First-principles data

Formula	Space group	Case	Theory	Remark	Result
hydroxylated monoclinic HfO$_2$(001) with 7.6 bridging OH per nm²	-	ordered monolayer of the silanetriol C12H28O3Si (O-H* + R-Si(OH)3 → O-Si(OH)2R* + H2O, R = dodecyl), 3.79 molecules per nm², 1 per cell	rev-vdW-DF2	this kind of calculation missed its lab check; such tilts were far too large; the silanes aren't cross-linked	angle between the chain axis and the surface normal 47 deg
bare monoclinic ZrO2(-111)	-	surface Zr atom (bonded to 6 O, and to C and F of the adsorbate; 1.3 Å below the adsorbate-free surface's top heavy atom) beside intact adsorbed hexafluorobutadiene, coverage 0.75 per nm²	r²SCAN ΔSCF on r²SCAN+rVV10 geometries	its lab check passed, but had no case like this; at best metastable, as a reacted form is lower; less sure for a transition metal in a compound	Zr 3d5/2 CLS relative to the substrate component -0.29 eV; initial-state contribution to the Zr 3d5/2 core-level shift relative to the substrate peak -0.23 eV; Zr 3d5/2 XPS shift due to final-state effects, measured from the substrate's own peak -0.06 eV
β-Si$_3$N$_4$(0001) with 6.0 NH$_2$ and 6.0 NH groups per nm², Cl-substituted at 4.0 NH$_2$ sites per nm²	-	one impact of a neutral 25 eV Ar atom, incident along the normal, on a line that passes 1.45 Å from Cl 0.3 Å above the top and 1.65 Å from H 0.8 Å below the top, slab at 0 K, depths below the host's highest atom, negative above it	r²SCAN molecular dynamics	one trajectory, not a mean	projectile d$_{NN}$ (t = 41.4 fs) 1.84 Å; projectile d$_{NN}$ (t = 44.1 fs) 1.87 Å; projectile d$_{NN}$ (t = 96 fs) 2.30 Å; projectile d$_{NN}$ (t = 159.1 fs) 2.13 Å; projectile d$_{NN}$ (t = 202.6 fs) 2.49 Å; projectile d$_{NN}$ (t = 262.6 fs) 3.24 Å
magnesia	-	sodium substitutional on magnesium complexed with a boron substitutional on magnesium, charge +1, spin 1/2, about C1 symmetry, nucleus: B with 3 O at 1.38 to 1.41 Å and 3 Mg at 2.41 to 2.45 Å, part of the defect, 2.96 Å from the atom with the most spin	r²SCAN on HSE06 geometries	in a test radical the isotropic part was over 25% off the all-electron value	a$_{iso}$(¹¹B) 0.02 MHz; dipolar hyperfine coupling T of ¹¹B (A∥ = a$_{iso}$ + 2T) 0.68 MHz
Mo(110), with half a layer of O in threefold hollows (2×1)	-	Cl atom (bonded to Ta; Cl-Ta 2.30 Å) of intact adsorbed TaCl5, coverage 0.89 per nm²	r²SCAN ΔSCF on r²SCAN+rVV10 geometries	not checked against measurements; at best metastable, as a reacted form is lower	initial-state part of the Cl 2p3/2 shift (relative to Cl bonded to Ta in gaseous TaCl5, a mean over 5 such atoms, after adding the adsorbate-free surface's work function) -0.10 eV
reaction H2* + Cl* → HCl* + H* on Al-terminated RuAl(100) precovered with 5.6 Cl per nm²	-	1.07 nm² cell	RPBE//rev-vdW-DF2	an adsorbed state may be short-lived; the search may have missed a lower arrangement of the layer	reverse activation barrier from the separately adsorbed products 0.57 eV
OsAl	Pm-3m	dissolved Pt, rich limits set by the pure elements or spontaneous vacancies, ignoring other compounds	r2SCAN	this method missed its lab check; this route is in doubt	equilibrium E$_a$ for Os-vacancy-assisted diffusion from the ground-state site, Os-rich 4.36 eV; Q (V_Al mechanism, equilibrium, Os-rich, from the most stable site) 8.56 eV; Q (V_Os mechanism, equilibrium, Al-rich, from the most stable site) 3.48 eV; equilibrium E$_a$ for Al-vacancy-assisted diffusion from the ground-state site, Al-rich 11.22 eV
1L MoS$_2$ covered by amorphous Al$_2$O$_3$	-	S vacancy (charge -1; spin moment 1 μB; 1.6 Å into the monolayer MoS2 from the interface; nearest its centre are Mo at 2.3 Å, Mo at 2.5 Å and Mo at 2.5 Å) in a stack	PBEsol on HSE06+D3(BJ) geometries	atoms' shifts narrowly missed their lab check; one small model of the interface	Mo 3d ΔBE due to the defect (initial state, single atom, r = 2.3 Å from the defect centre) -0.56 eV; average initial-state Mo 3d BE shift due to the defect for 2 atoms 2.5 Å from its center -0.80 eV; average initial-state S 2p BE shift due to the defect for 2 atoms 3.0 Å from its center -0.41 eV; average initial-state S 2p BE shift due to the defect for 2 atoms 3.1 Å from its center -0.44 eV; initial-state ΔBE(S 2p) due to the defect (single atom, lower ΔBE of 2 site types 3.2 Å from defect center) -0.66 eV; defect-induced S 2p XPS binding energy shift in the initial-state approximation, averaged over the 2 atoms forming the higher-valued of 2 sets located 3.2 Å from the center of the defect -0.45 eV